Simulation summary

r2SCAN meta-GGA run on La3SiO2N3 in No. 42 (remark: signs depend on the cell's orientation) finished: piezoelectric strain coefficient (d15) = 0.8 pC/N, piezoelectric strain coefficient (d24) = -19.4 pC/N, piezoelectric strain coefficient (d31) = -0.2 pC/N, piezoelectric strain coefficient (d32) = -0.3 pC/N, piezoelectric strain coefficient (d33) = -8.6 pC/N
r²SCAN+rVV10 and r²SCAN run on ordered Hg0.5Zn0.5Te in No. 8 (remark: signs depend on the cell's orientation) finished: piezoelectric strain coefficient (d11) = 1.4 pC/N, piezoelectric strain coefficient (d12) = -1.1 pC/N, piezoelectric strain coefficient (d13) = -0.3 pC/N, piezoelectric strain coefficient (d15) = 2.0 pC/N, piezoelectric strain coefficient (d24) = -1.1 pC/N, piezoelectric strain coefficient (d26) = -0.8 pC/N
r2SCAN meta-GGA run on GeSiON2 in No. 4 (remark: signs depend on the cell's orientation) finished: piezoelectric strain coefficient (d14) = 1.7 pC/N, piezoelectric strain coefficient (d16) = -3.5 pC/N, piezoelectric strain coefficient (d21) = -0.9 pC/N, piezoelectric strain coefficient (d22) = 1.3 pC/N, piezoelectric strain coefficient (d23) = 0.1 pC/N, piezoelectric strain coefficient (d25) = 0.9 pC/N
r²SCAN+rVV10 and r²SCAN run on BaSeS2 in No. 113 (remark: signs depend on the cell's orientation) finished: piezoelectric strain coefficient (d14) = -4.4 pC/N, piezoelectric strain coefficient (d36) = -7.5 pC/N
r2SCAN meta-GGA run on CaSO4 in P6222 (remark: signs depend on the cell's orientation) finished: piezoelectric strain coefficient (d14) = -0.9 pC/N
r²SCAN+rVV10 and r²SCAN run on KPrGeSe4 in P21 (remark: signs depend on the cell's orientation) finished: piezoelectric strain coefficient (d34) = 3.4 pC/N, piezoelectric strain coefficient (d36) = -2.2 pC/N
r2SCAN meta-GGA run on HgAg2SiSe2S2 in No. 5 (remark: signs depend on the cell's orientation) finished: piezoelectric strain coefficient (d14) = -11.0 pC/N, piezoelectric strain coefficient (d16) = 12.8 pC/N, piezoelectric strain coefficient (d21) = 1.7 pC/N, piezoelectric strain coefficient (d22) = -2.8 pC/N, piezoelectric strain coefficient (d23) = -3.3 pC/N, piezoelectric strain coefficient (d25) = -27.4 pC/N
r²SCAN+rVV10 and r²SCAN run on Zn2CdMgTe4 in No. 121 (remark: signs depend on the cell's orientation) finished: piezoelectric strain coefficient (d14) = 2.3 pC/N, piezoelectric strain coefficient (d36) = 0.7 pC/N
r2SCAN meta-GGA run on HgCu2SiSe3S in No. 8 (remark: signs depend on the cell's orientation) finished: piezoelectric strain coefficient (d11) = 2.3 pC/N, piezoelectric strain coefficient (d12) = 0.1 pC/N, piezoelectric strain coefficient (d13) = -1.3 pC/N, piezoelectric strain coefficient (d15) = -14.1 pC/N, piezoelectric strain coefficient (d24) = 11.5 pC/N, piezoelectric strain coefficient (d26) = 0.1 pC/N
r2SCAN meta-GGA run on Be3ZnTe4 in No. 215 (remark: signs depend on the cell's orientation) finished: piezoelectric strain coefficient (d14) = -4.2 pC/N
r2SCAN meta-GGA run on Ti3ZrPb4O12 in No. 107 (remark: signs depend on the cell's orientation) finished: piezoelectric strain coefficient (d15) = -105 pC/N, piezoelectric strain coefficient (d31) = 23.8 pC/N, piezoelectric strain coefficient (d33) = -121 pC/N
r²SCAN+U and HSE06 run on CrInScF6 in No. 5 (remark: signs depend on the cell's orientation) finished: piezoelectric strain coefficient (d34) = 19.4 pC/N, piezoelectric strain coefficient (d36) = 21.1 pC/N
r²SCAN+rVV10 and r²SCAN run on VAg3Te4 in No. 215 (remark: signs depend on the cell's orientation) finished: piezoelectric strain coefficient (d14) = -28.7 pC/N
r²SCAN+rVV10 and r²SCAN run on HgMgSeS in No. 160 (remark: signs depend on the cell's orientation) finished: piezoelectric strain coefficient (d15) = -3.7 pC/N, piezoelectric strain coefficient (d22) = 10.7 pC/N, piezoelectric strain coefficient (d31) = 4.9 pC/N, piezoelectric strain coefficient (d33) = -9.7 pC/N
r2SCAN meta-GGA run on PdBaO3 in No. 185 (remark: signs depend on the cell's orientation) finished: piezoelectric strain coefficient (d15) = -2.0 pC/N, piezoelectric strain coefficient (d31) = -1.0 pC/N, piezoelectric strain coefficient (d33) = -2.6 pC/N
r2SCAN meta-GGA run on AlMg2CuSe4 in No. 121 (remark: signs depend on the cell's orientation) finished: piezoelectric strain coefficient (d14) = -7.2 pC/N, piezoelectric strain coefficient (d36) = -3.4 pC/N